First-principles data

freestanding (001)-oriented film of GeO₂ in the α-PbO₂ structure (Pbcn, 4 cation layers thick), Miller indices referred to a 4.3 × 5.3 × 4.8 Å cell, clean surface
functional: r2SCAN+rVV10
remark: not checked against measurements; it may have no barrier to the lower form; only metastable
cation-plane spacing d(1–2), numbered from the outermost plane, mean of top and bottom: 2.315 angstrom
cation-plane spacing d(2–3), numbered from the outermost plane, mean of top and bottom: 2.433 angstrom

a free-standing (-101) film of 7 cation layers cut from monoclinic (P21/c) ZrO2, bare
functional: r2SCAN+rVV10
remark: not checked against measurements
cation-plane spacing d(1–2), numbered from the outermost plane, mean of top and bottom: 1.744 angstrom
cation-plane spacing d(2–3), numbered from the outermost plane, mean of top and bottom: 1.840 angstrom
cation-plane spacing d(3–4), numbered from the outermost plane, mean of top and bottom: 1.974 angstrom

free-standing HfO₂ slab (parent phase: tetragonal P42/nmc, orientation: (100), cation layers: 8), indexed to lattice parameters 3.6, 3.6 and 5.2 Å, peroxo groups on both faces, from 1 added O per 37 Å² cell on each
functional: r2SCAN+rVV10
remark: not checked against measurements; it may have no barrier to the lower form; only metastable
cation-plane spacing d(1–2), numbered from the outermost plane, mean of top and bottom: 1.446 angstrom
cation-plane spacing d(2–3), numbered from the outermost plane, mean of top and bottom: 1.976 angstrom
cation-plane spacing d(3–4), numbered from the outermost plane, mean of top and bottom: 1.722 angstrom
cation-plane spacing d(4–5), numbered from the outermost plane, mean of top and bottom: 1.831 angstrom

isolated ZnO(112̄0) slab of 10 cation planes built from the P6_3mc wurtzite phase, HF coverage of 1 per 29 Å² on each side
functional: r2SCAN+rVV10
remark: not checked against measurements
cation-plane spacing d(1–2), numbered from the outermost plane, mean of top and bottom: 1.534 angstrom
cation-plane spacing d(2–3), numbered from the outermost plane, mean of top and bottom: 1.645 angstrom
cation-plane spacing d(3–4), numbered from the outermost plane, mean of top and bottom: 1.603 angstrom
cation-plane spacing d(4–5), numbered from the outermost plane, mean of top and bottom: 1.623 angstrom
cation-plane spacing d(5–6), numbered from the outermost plane, mean of top and bottom: 1.610 angstrom

isolated slab of 8 cation layers cleaved from bulk α-Al₂O₃ (corundum, R3̄c) along the (0001) plane, indexed with a = 4.8 Å, b = 4.8 Å, c = 13.0 Å, 1 × (O → 2 Cl) per 20 Å² surface cell on each side
functional: r2SCAN+rVV10
remark: not checked against measurements
cation-plane spacing d(1–2), numbered from the outermost plane, mean of top and bottom: 2.124 angstrom
cation-plane spacing d(2–3), numbered from the outermost plane, mean of top and bottom: 2.217 angstrom
cation-plane spacing d(3–4), numbered from the outermost plane, mean of top and bottom: 2.150 angstrom
cation-plane spacing d(4–5), numbered from the outermost plane, mean of top and bottom: 2.160 angstrom

freestanding Hf₀.₅Zr₀.₅O₂ membrane with (001) faces and 6 cation layers, derived from the polar oIII polymorph (Pca2_1), polar axis: c, ordering: alternate Hf and Zr planes, cell area: 26 Å², adsorbed per face: 1 H₂O/cell, positive-to-negative face transfer: 1 H⁺/cell
functional: r2SCAN+rVV10
remark: not checked against measurements
vertical distance from cation layer 1 to cation layer 2, counted from the surface with positive bound charge: 2.429 angstrom
vertical distance from cation layer 2 to cation layer 3, counted from the surface with positive bound charge: 2.516 angstrom
vertical distance from cation layer 3 to cation layer 4, counted from the surface with positive bound charge: 2.518 angstrom
vertical distance from cation layer 4 to cation layer 5, counted from the surface with positive bound charge: 2.532 angstrom
vertical distance from cation layer 5 to cation layer 6, counted from the surface with positive bound charge: 2.510 angstrom

unsupported (100) slab of rutile SnO₂ (space group P42/mnm) containing 6 cation layers, double-sided adsorption, 2 HF per side per (2×1) cell of 30 Å²
functional: r2SCAN+rVV10
remark: not checked against measurements
cation-plane spacing d(1–2), numbered from the outermost plane, mean of top and bottom: 2.364 angstrom
cation-plane spacing d(2–3), numbered from the outermost plane, mean of top and bottom: 2.370 angstrom
cation-plane spacing d(3–4), numbered from the outermost plane, mean of top and bottom: 2.371 angstrom

unsupported (111) thin film of fluorite-structured CeO₂ (Fm-3m) with 5 cation layers, F substituted for O at 2 F per O, 1 O replaced per 51 Å² on each face
functional: r2SCAN+rVV10
remark: not checked against measurements
cation-plane spacing d(1–2), numbered from the outermost plane, mean of top and bottom: 3.125 angstrom
cation-plane spacing d(2–3), numbered from the outermost plane, mean of top and bottom: 3.136 angstrom